DFT results

crystal; symmetry; system; functional; remark; result
the reaction CH3NH2* → CH3NH* + H* on Ni(111); -; -; r2SCAN+rVV10//rev-vdW-DF2; not checked against measurements; Δ_rE for separately adsorbed species -0.02 eV
bare TiN(100); -; "surface Ti atom (bonded to 5 N, and to Si of the adsorbate; 0.1 Å below the adsorbate-free surface's top heavy atom) beside reacted SiHCl3 (split into Cl2HSi (on Ti) and Cl (on Ti)), coverage 0.86 per nm²"; PBEsol ΔSCF on r2SCAN+rVV10 geometries; "its lab check passed, but had no case like this; its calibration, in a metal, may not carry over; other products may be lower"; BE(Ti 2p3/2) relative to the Fermi edge with single-line experimental calibration 454.72 eV
substitutional N on an O site with added H near the amorphous HfO2/amorphous InGaZn4O7 interface; -; within non-crystalline InGaZn4O7, 0.5 Å from interface no. 1; hybrid DFT (HSE06); "one site in one model; a metastable level; the passivant doesn't stay bonded at the defect; its depth differs with its charge; this method missed its lab check"; thermodynamic transition level ε(+1/0) relative to the valence band maximum of amorphous InGaZn4O7 1.30 eV
Ga DB (As_2O back-bonded) near Al2O3/GaAs(001) with Ga termination; -; 0.8 Å into the GaAs from interface 1, the upper cation-terminated (001) face of GaAs against Al2O3, total charge 0, reaction: Ga• + HF → Ga-F + H; r2SCAN+rVV10; "one path at one site in one model; the released atom ends up bonded, not free; the start is hardly a minimum; not checked against measurements"; forward activation energy 0.00 eV
gas-phase dissociative ionization e⁻ + n-C5H12 → CH3CH2CHCH2CH3 + H⁺ + 2 e⁻; -; parent molecule: pentane; CCSD(T)//ωB97X-D3(BJ); -; E_th (thermochemical, 0 K) 17.79 eV
bare (0001)-oriented β-Si3N4 surface; -; "surface Si atom (bonded to 3 N, and to Cl of the adsorbate; 0.3 Å below the adsorbate-free surface's top heavy atom) beside intact adsorbed SiMe3Cl, 0.67 nm⁻² coverage"; HSE06 ΔSCF on r2SCAN+rVV10 geometries; "its lab check passed, but had no case like this; the surface is metastable, as it has a lower form; at best metastable, as a reacted form is lower"; "Si 2p3/2 BE (vs. E_vac of the adsorbate-free surface, one-point calibration to experiment) 107.30 eV; binding energy offset of the silicon 2p3/2 photoemission peak from the substrate's own peak 0.49 eV"
Co(CO)4⁻ production from Co2(CO)8 by gas-phase dissociative attachment (neutral fragment Co(CO)4); -; -; PBE0-D3(BJ)//ωB97X-D3(BJ); not checked against measurements; E_th (thermochemical, 0 K) -1.69 eV
HfZrO4; Pc; Ti on Hf's site, polar orthorhombic phase, Hf and Zr in alternate (001) planes, charge +1, spin 1/2, about C1 symmetry, nucleus: O with 1 Ti at 1.89 Å, 1 Zr at 2.25 Å and 1 Hf at 2.52 Å, 2.29 Å from the atom with the most spin; DD-PBE0 on HSE06 geometries; a lower, rearranged state exists; "isotropic ¹⁷O HFCC -39.4 MHz; b(¹⁷O) in A∥ = a + 2b -58.6 MHz; ¹⁷O quadrupolar coupling constant C_Q -5.62 MHz; integrated spin magnetization in the atom's Voronoi volume 0.369 electrons"
titanium (Ti); P6_3/mmc, hexagonal; randomly located carbon interstitial defects (C_i), 6.2 defects per 100 lattice sites; r2SCAN on PBEsol geometries; -; Fermi-level DOS per atom 0.71 states/(eV atom)
a-InGaZnO4 (cooling rate 3 K/ps); -; "metal with a share of the trapped electrons at interstitial H (charge -1; with two electrons trapped on metals)"; DFT (r2SCAN); "such values missed their lab check; a learned potential made the glass; some sites may ionize in a larger cell; most sites include a lasting rearrangement of the glass; most sites are probably less stable than at charge +1"; "absolute ⁶⁷Zn C_Q (mean of 5 sites where that metal is Zn) 24.1 MHz; lower end of the range of ⁶⁷Zn C_Q magnitudes across 5 sites occupied by zinc 7.7 MHz; largest absolute ⁶⁷Zn NQCC (C_Q) of 5 sites with Zn in that position 47.3 MHz; standard deviation (1σ) of the magnitude of the ⁶⁷Zn quadrupolar coupling constant C_Q over 5 Zn sites 14.4 MHz; gallium-71 quadrupolar coupling magnitude C_Q averaged across 10 sites where the atom is gallium 19.9 MHz; lower end of the range of unsigned ⁷¹Ga quadrupole couplings C_Q at 10 such gallium sites 7.3 MHz"
CH4 adsorbed on the clean Si-Co-Si-terminated CoSi2(111) surface; -; undissociated, 0.91 molecules/nm²; r2SCAN+rVV10; -; "surface deformation energy 0.00 eV; deformation energy of the adsorbate 0.00 eV; interaction energy of the deformed adsorbate and surface -0.12 eV; non-local van der Waals contribution to the adsorption energy -0.09 eV; ΔZPVE upon adsorption 0.01 eV; maximum adsorbate vibrational wavenumber (harmonic approximation) 3144 cm^-1"
gas-phase dissociation HfI(NMe2)⁻ → Hf(NMe2) + I⁻; -; -; ωB97M-V//ωB97X-D3(BJ); not checked against measurements; D(0 K) 1.42 eV
hydroxylated monoclinic HfO2(-111), with 2.3 terminal OH and 2.3 bridging OH per nm²; -; "surface O atom (bonded to Hf, and to Hf of the adsorbate; accepting an H bond from O; level with the adsorbate-free surface's top heavy atom) beside the adsorbed product of the step O-H* + Hf(OMe)4 → O-Hf(OMe)3* + MeOH, coverage 0.76 per nm²"; PBEsol ΔSCF on r2SCAN+rVV10 geometries; "its lab check passed, but had no case like this; the product may have lower forms"; "O 1s BE (vs. E_vac of the adsorbate-free surface, one-point calibration to experiment) 535.16 eV; binding energy offset of the oxygen 1s photoemission peak from the substrate's own peak -0.19 eV"
silicon-I; -; H_i-C_Si complex, charge -1, C3v symmetry, local vibrational mode: the 3rd highest of 4, 2-fold degenerate; DFT (r2SCAN); -; "Δω_harm (H→D at the defect) -34.8 cm^-1; ratio of harmonic wavenumbers before and after replacing the H atom in the defect with deuterium 1.056; Δω_harm (¹²C→¹³C at defect C) -18.3 cm^-1"
homogeneous gas reaction CoCl2 + SiH2 → Co(SiH2Cl)Cl (bond insertion); -; -; CCSD(T)//ωB97X-D3(BJ); "the same calculation in ωB97M-V missed its lab check on transition metals' reaction enthalpies; the bond is only partly broken in the product"; enthalpy of reaction at 298 K -167.3 kJ mol⁻¹
solid Zn(C14H28N3OS)2 (C14H28N3OS has SMILES CC(C)N(C(=O)N=C([S-])N(C(C)C)C(C)C)C(C)C); -; molecular crystal, P21, Z = 2 (primitive cell); r2SCAN+rVV10//rev-vdW-DF2; the same calculation in rev-vdW-DF2 missed its lab check on differences between like compounds; "E_sub (no ZPE or thermal corrections) 187.6 kJ mol⁻¹; molar enthalpy of sublimation at T = 298 K 184.9 kJ mol⁻¹"
amorphous SiO2 with 4.1×10¹⁴ OH/cm²; -; "(2,4-dimethylpentadienyl)(ethylcyclopentadienyl)ruthenium adsorbed on a full inhibitor layer of (dimethylamino)trimethylsilane (bound by SiMe3(NMe2) + H* → SiC3H9* + C2H7N; 2.8 per nm²), less one molecule per cell,, slab cell with a surface area of 1.45 nm²"; transition-state theory on ωB97M-V//r2SCAN+rVV10; "not checked against measurements; one patch of a glass that a learned potential made; the slab has a lower form; with estimated vibrations"; "activation energy of non-dissociative desorption at 250 °C (Arrhenius) 0.80 eV; log10 of the rate constant for non-dissociative desorption in s⁻¹ at 150 °C 9.4; log10 of the rate constant for non-dissociative desorption in s⁻¹ at 250 °C 11.2; log10 of the rate constant for non-dissociative desorption in s⁻¹ at 350 °C 12.4"
Ag adatom on free-standing graphene with a divacancy; -; adsorbed state, 70-atom supercell of the sheet; r2SCAN+rVV10; -; adatom-side work function 4.27 eV
wurtzite gallium nitride; -; Mn_Ga; DD-RSH-CAM; "less sure for a partly filled d or f shell; a charge may not be stable; this method missed its lab check"; "double donor level (+2/+1) above E_v 0.27 eV; double donor level (+2/+1) below E_c 3.37 eV"
isolated P⁰–Ba⁰ atom pair; -; pair energy minus the sum of the isolated-atom energies, lowest state found; scalar-relativistic CCSD(T); "not checked against measurements; less sure, as one determinant describes the pair poorly"; interaction potential at an internuclear distance of 1.6 Å 15.38 eV
hydrogen transfer from adsorbed HCN to the Si-terminated (10-11) surface of hexagonal MoSi2 to form adsorbed CN; -; -; RPBE//rev-vdW-DF2; "the surface itself rearranges; no saddle, as the path falls straight to the products"; "energy barrier of the proposed pathway from the adsorbed reactant 1.08 eV; E_a,app along the proposed path (gas-phase reactant as reference) -0.08 eV"
bare W(110); -; "reaction [C2H6N]* + Hf(NEtMe)4 → NEtMe* + [C2H6N]Hf(NEtMe)3 (Hf(NEtMe)4 = tetrakis(ethylmethylamido)hafnium) at a full inhibitor layer of bis(dimethylamino)dimethylsilane (bound by SiMe2(NMe2)2 → SiC4H12N* + C2H6N*; 1.3 per nm²), 1.48 nm² cell, gas at 10 Pa"; transition-state theory on r2SCAN+rVV10; "not checked against measurements; from a constrained structure, not a true saddle; the final products' energy is unknown; with estimated vibrations"; "base-10 logarithm of the per-site net rate in s⁻¹ at 150 °C, assuming no competing reactions -33.6; base-10 logarithm of the per-site net rate in s⁻¹ at 250 °C, assuming no competing reactions -28.6; base-10 logarithm of the per-site net rate in s⁻¹ at 350 °C, assuming no competing reactions -25.1"
In-Zn-O in the amorphous phase (In:Zn at. ratio 1:5); -; "Zn atom (neighbours O at 1.89, 2.00, 2.01 and 2.02 Å; nearest metal Zn at 2.82 Å; 2.85 Å from the defect) at interstitial H (charge 0; as H on metal; nearest metals Zn at 1.7 Å, Zn at 1.7 Å, Zn at 2.5 Å, Zn at 2.9 Å and Zn at 3.0 Å)"; LAK on r2SCAN geometries; "a learned potential made the glass; the structure isn't a minimum in HSE06; this form is never the stable one in HSE06"; "site-projected s spin magnetisation (PAW sphere) -0.002 electrons; p contribution to the atom's net spin in its projector augmented-wave (PAW) sphere -0.002 electrons; d contribution to the atomic spin moment inside the PAW sphere 0.003 electrons"
gaseous SnClBr; -; name: bromochlorotin; binary-encounter-Bethe (BEB) theory on Hartree-Fock orbitals with an ωB97M-V threshold; not checked against measurements; "total ionisation cross section σ_ion for 10 eV electrons 0.0196 Å²; total ionisation cross section σ_ion for 12 eV electrons 0.592 Å²; total ionisation cross section σ_ion for 15 eV electrons 2.50 Å²; total ionisation cross section σ_ion for 20 eV electrons 5.50 Å²; total ionisation cross section σ_ion for 30 eV electrons 8.92 Å²; total ionisation cross section σ_ion for 50 eV electrons 11.1 Å²"